Within DFT (LDA), WC-type ZrSe [P-6m2, hexagonal] is found to have a volume per atom of 19.0 Å^3/atom. cubic RbLaV2O6 [Fm-3m, cubic] was studied in DFT (LDA) (remark: doubtful: it includes the strain energy of another functional's geometry), where its formation enthalpy equals -2.91 eV atom⁻¹.